Computed values

| Crystal | Symmetry | Theory | Result |
|---|---|---|---|
| As1 Ca1 O6 V1 | P-31c | r2SCAN meta-GGA | ab-plane hole mass 5.1 m0; c-axis hole effective mass 3.2 m0 |
| double perovskite Ca2LaRuO6 | - | r2SCAN meta-GGA | b-axis hole effective mass 5.2 m0; hole effective mass at 23° from the normal to the bc plane 5.3 m0; hole effective mass along a direction 4° from [10−1] 11 m0 |
| Mg1 Mo2 O5 | Cmcm | r2SCAN+U | c-axis hole effective mass 2.1 m0; effective mass of holes in the a direction 14 m0; b-axis hole effective mass 14 m0 |
| Ca1 O6 Te1 Ti1 | P-31c | r2SCAN meta-GGA | ab-plane hole mass 6.8 m0; c-axis hole effective mass 9.8 m0 |